Task: estimate the transition-state theory on r²SCAN+rVV10 result for the reaction Si-O + NH3 → Si-NH2 + H-O of one molecule with one Si-O bond in Si40O70 model of amorphous SiOₓ with x = 1.75 (at one 1.63 Å bond picked as typical, with the attacked Si bonded to 3 O and 1 Si, and the leaving O to 2 Si at an angle of 144° to the bond) (remark: not checked against measurements; the glass is a bond-switching model; no tunnelling or back reaction).
Answer: decadic logarithm of the kinetic prefactor in s⁻¹ with the zero-point vibrational term at 900 °C 11.1